{"formula": "monoclinic HfO2", "case": "Mo interstitial (Mo_i), net spin 2 μB at charge +2 and 1 μB at charge +1, in a metastable form at charge +1", "xc": "r²SCAN + one-dimensional multiphonon theory with HSE06 coupling", "remark": "from an extrapolated curve; other routes probably dominate; depends on where the coupling is taken; such values missed their lab check badly, and real capture can be far faster", "direct multiphonon-emission cross section for conduction-band electron capture at 300 K, q = +2 [cm²]": 1.1e-19}